crystal	symmetry	method	result
Rh2Zn6Ga	C2/m, no. 12	DFT-r2SCAN	mean atoms-in-molecules (AIM) charge on Rh -0.70 e; mean atoms-in-molecules (AIM) charge on Zn 0.16 e; mean atoms-in-molecules (AIM) charge on Ga 0.43 e
CaYbAgSi3	Fmmm, no. 69	DFT-r2SCAN	mean atoms-in-molecules (AIM) charge on Ca 1.41 e; mean atoms-in-molecules (AIM) charge on Yb 1.43 e; mean atoms-in-molecules (AIM) charge on Ag -0.81 e; mean atoms-in-molecules (AIM) charge on Si -0.68 e
LiAm2RuO6	P21/c	DFT-r2SCAN	mean atoms-in-molecules (AIM) charge on Li 0.90 e; mean atoms-in-molecules (AIM) charge on Am 2.17 e; mean atoms-in-molecules (AIM) charge on Ru 1.93 e; mean atoms-in-molecules (AIM) charge on O -1.20 e
ScPSe3S	P-1, no. 2	r2SCAN+rVV10	mean atoms-in-molecules (AIM) charge on Sc 1.81 e; mean atoms-in-molecules (AIM) charge on P 0.76 e; mean atoms-in-molecules (AIM) charge on Se -0.56 e; mean atoms-in-molecules (AIM) charge on S -0.88 e
La2Rh4GeSb3	P-4m2	DFT-r2SCAN	mean atoms-in-molecules (AIM) charge on La 1.59 e; mean atoms-in-molecules (AIM) charge on Rh -0.81 e; mean atoms-in-molecules (AIM) charge on Ge -0.02 e; mean atoms-in-molecules (AIM) charge on Sb 0.02 e
Ca2AgN	R3m, no. 160	DFT-r2SCAN	mean atoms-in-molecules (AIM) charge on Ca 1.38 e; mean atoms-in-molecules (AIM) charge on Ag -0.78 e; mean atoms-in-molecules (AIM) charge on N -1.98 e
Na4BeP2	R-3m, no. 166	DFT-r2SCAN	mean atoms-in-molecules (AIM) charge on Na 0.81 e; mean atoms-in-molecules (AIM) charge on Be 1.51 e; mean atoms-in-molecules (AIM) charge on P -2.38 e
β-TiBr3	-	r2SCAN+U+rVV10	mean atoms-in-molecules (AIM) charge on Ti 1.77 e; mean atoms-in-molecules (AIM) charge on Br -0.59 e
HfZrPd	P4/mmm, no. 123	DFT-r2SCAN	mean atoms-in-molecules (AIM) charge on Pd -1.52 e
Cs3K3MnCl8	R-3m	r2SCAN+U+rVV10	mean atoms-in-molecules (AIM) charge on Cs 0.86 e; mean atoms-in-molecules (AIM) charge on K 0.86 e; mean atoms-in-molecules (AIM) charge on Mn 1.47 e; mean atoms-in-molecules (AIM) charge on Cl -0.83 e
Ca6InGa	I4/mmm, no. 139	DFT-r2SCAN	mean atoms-in-molecules (AIM) charge on Ca 0.71 e; mean atoms-in-molecules (AIM) charge on In -2.20 e; mean atoms-in-molecules (AIM) charge on Ga -2.04 e
Mg2Nb2MoO8	C2/c, no. 15	r2SCAN+U	mean atoms-in-molecules (AIM) charge on Mg 1.75 e; mean atoms-in-molecules (AIM) charge on Nb 2.67 e; mean atoms-in-molecules (AIM) charge on Mo 2.02 e; mean atoms-in-molecules (AIM) charge on O -1.36 e
PtTe5	Cmmm	r2SCAN+rVV10	mean atoms-in-molecules (AIM) charge on Pt -0.40 e; mean atoms-in-molecules (AIM) charge on Te 0.08 e
Nb6CuGa	Pm-3, no. 200	DFT-r2SCAN	mean atoms-in-molecules (AIM) charge on Nb 0.31 e; mean atoms-in-molecules (AIM) charge on Cu -0.93 e; mean atoms-in-molecules (AIM) charge on Ga -0.91 e
Y6BiAs3P2	C2/m, no. 12	r2SCAN+rVV10	mean atoms-in-molecules (AIM) charge on Y 1.81 e; mean atoms-in-molecules (AIM) charge on Bi -1.57 e; mean atoms-in-molecules (AIM) charge on As -1.83 e; mean atoms-in-molecules (AIM) charge on P -1.90 e
CsCu2Br2Cl	Cmcm, no. 63	r2SCAN+rVV10	mean atoms-in-molecules (AIM) charge on Cs 0.85 e; mean atoms-in-molecules (AIM) charge on Cu 0.53 e; mean atoms-in-molecules (AIM) charge on Br -0.64 e; mean atoms-in-molecules (AIM) charge on Cl -0.64 e
CrAgAl2	P4/mmm, no. 123	DFT-r2SCAN	mean atoms-in-molecules (AIM) charge on Cr -0.46 e; mean atoms-in-molecules (AIM) charge on Ag -0.82 e; mean atoms-in-molecules (AIM) charge on Al 0.64 e
TiCuSi2	P4/nmm, no. 129	DFT-r2SCAN	mean atoms-in-molecules (AIM) charge on Ti 1.31 e; mean atoms-in-molecules (AIM) charge on Cu -0.27 e; mean atoms-in-molecules (AIM) charge on Si -0.52 e
OsO4	C2/c, no. 15	r2SCAN+rVV10	mean atoms-in-molecules (AIM) charge on Os 2.84 e; mean atoms-in-molecules (AIM) charge on O -0.71 e
Pd3ZnIn3	R-3m, no. 166	DFT-r2SCAN	mean atoms-in-molecules (AIM) charge on Pd -0.66 e; mean atoms-in-molecules (AIM) charge on Zn 0.37 e; mean atoms-in-molecules (AIM) charge on In 0.54 e
Zr2VZn	P4/mmm, no. 123	DFT-r2SCAN	mean atoms-in-molecules (AIM) charge on Zr 0.93 e; mean atoms-in-molecules (AIM) charge on V -0.68 e; mean atoms-in-molecules (AIM) charge on Zn -1.17 e
MnNi12Cu3	P4/mmm, no. 123	DFT-r2SCAN	mean atoms-in-molecules (AIM) charge on Mn 0.70 e; mean atoms-in-molecules (AIM) charge on Ni -0.07 e; mean atoms-in-molecules (AIM) charge on Cu 0.04 e
Hf3TiSi4	Pm	DFT-r2SCAN	mean atoms-in-molecules (AIM) charge on Hf 1.36 e; mean atoms-in-molecules (AIM) charge on Ti 1.26 e; mean atoms-in-molecules (AIM) charge on Si -1.34 e
KNa3WO5	C2/m	DFT-r2SCAN	mean atoms-in-molecules (AIM) charge on K 0.85 e; mean atoms-in-molecules (AIM) charge on Na 0.87 e; mean atoms-in-molecules (AIM) charge on W 2.99 e; mean atoms-in-molecules (AIM) charge on O -1.29 e
Fe5Co	C2/m	DFT-r2SCAN	mean atoms-in-molecules (AIM) charge on Fe 0.05 e; mean atoms-in-molecules (AIM) charge on Co -0.26 e
Co2NbSe3	P2_1/m, no. 11	r2SCAN+rVV10	mean atoms-in-molecules (AIM) charge on Co 0.29 e; mean atoms-in-molecules (AIM) charge on Nb 1.47 e; mean atoms-in-molecules (AIM) charge on Se -0.68 e
YMg2MnH8	P-3m1, no. 164	DFT-r2SCAN	mean atoms-in-molecules (AIM) charge on Y 1.99 e; mean atoms-in-molecules (AIM) charge on Mg 1.66 e; mean atoms-in-molecules (AIM) charge on Mn 0.09 e; mean atoms-in-molecules (AIM) charge on H -0.68 e
ZrSnSe4	Imm2	r2SCAN+rVV10	mean atoms-in-molecules (AIM) charge on Zr 1.97 e; mean atoms-in-molecules (AIM) charge on Sn 0.91 e; mean atoms-in-molecules (AIM) charge on Se -0.72 e
K2PbThS4	P2/m	r2SCAN+rVV10	mean atoms-in-molecules (AIM) charge on K 0.81 e; mean atoms-in-molecules (AIM) charge on Pb 1.06 e; mean atoms-in-molecules (AIM) charge on Th 2.35 e; mean atoms-in-molecules (AIM) charge on S -1.26 e
Ba2B2O5	P2_1/c, no. 14	DFT-r2SCAN	mean atoms-in-molecules (AIM) charge on Ba 1.64 e; mean atoms-in-molecules (AIM) charge on B 2.40 e; mean atoms-in-molecules (AIM) charge on O -1.61 e
Mg5TiRh6	Cmmm	DFT-r2SCAN	mean atoms-in-molecules (AIM) charge on Mg 1.58 e; mean atoms-in-molecules (AIM) charge on Ti 1.52 e; mean atoms-in-molecules (AIM) charge on Rh -1.57 e
RbC6HO4Cl2·2H2O	P2_1/c, no. 14	r2SCAN+rVV10	mean atoms-in-molecules (AIM) charge on Rb 0.90 e; mean atoms-in-molecules (AIM) charge on H 0.64 e; mean atoms-in-molecules (AIM) charge on C 0.62 e; mean atoms-in-molecules (AIM) charge on O -1.22 e; mean atoms-in-molecules (AIM) charge on Cl -0.24 e